First-principles data

According to hybrid DFT (HSE06), a sheet of Ga2TeSe has a calculated E_g (direct) of 2.092 eV.
At the DFT (r2SCAN) level, lanarkite (Pb2SO5) (remark: doubtful) shows a directional harmonic mean hole mass ⟨1/m_h*⟩⁻¹ of 1.815 m0.
According to DFT (r2SCAN), NbWC2 (space group Pmm2) has an average DOS within approximately ±0.2 eV of the Fermi level of 0.607 states/eV per atom and an average Fermi velocity of 3.708 10⁵ m/s.
According to PET-OMat-S (machine-learned potential), NbTiC2 (space group Imma) has an E − E(R-3m ordering) of 3.171 meV/atom.